Calculated properties

5-layer stack of WS2 in AbA BcB CaC BcB CaC stacking, stacking listed bottom to top, anions in uppercase
functional: DFT-LDA
remark: not checked against measurements
lattice parameter fixed to that of the isolated monolayer: 3.131 angstrom
electrostatic potential difference (vacuum above minus vacuum below): -159.4 mV
vertical 2D polarization (up is positive): -1.411 pC/m

parallel-stacked bilayer MoS$_2$ along the AbA BcB → AbA CaC sliding path, at 4 GPa vertical pressure, sites listed from the bottom up, capitals for anions
functional: rev-vdW-DF2
remark: not checked against measurements
lattice parameter fixed to that of the isolated monolayer: 3.163 angstrom
change in the electrostatic potential offset (upper vacuum plateau minus lower): 224.3 mV
switchable 2D polarization (half the absolute change in out-of-plane dipole moment per unit area): 0.993 pC/m
2D elastic coefficient C11 for an individual layer: 137.9 N/m
2D elastic coefficient C12 for an individual layer: 32.2 N/m